DFT results

Task: estimate the TM result for ordered CdS0.2Se0.2Te0.6 (space group No. 160) (R3m configuration, 29% heteroatomic pairs) (remark: doubtful: it includes the strain energy of another functional's geometry).
Answer: ΔE relative to the R3m ordered structure (14% unlike pairs) 1.324 meV atom⁻¹

Q: What does r2SCAN give for Mg3Hg4Se7 (space group R3m) (R3m order with 29% unlike pairs)?
A: The ΔE relative to the R3m ordered structure (14% unlike pairs) is 1.485 meV atom⁻¹.

Q: What does PBEsol give for ordered In0.2Ga0.2Al0.6Sb (space group No. 160) (R3m configuration, 7% heteroatomic pairs)?
A: The ΔE relative to the R3m ordered structure (14% unlike pairs) is 0.236 meV atom⁻¹.

Task: estimate the r2SCAN result for GaAl3BAs5 (space group No. 160) (R3m configuration, 29% heteroatomic pairs).
Answer: ΔE relative to the R3m ordered structure (14% unlike pairs) 8.168 meV atom⁻¹

Task: estimate the HSE06 result for Ga2AlB2P5 (space group R3m) (R3m order with 43% unlike pairs) (remark: doubtful: it includes the strain energy of another functional's geometry).
Answer: ΔE relative to the R3m ordered structure (14% unlike pairs) 14.64 meV atom⁻¹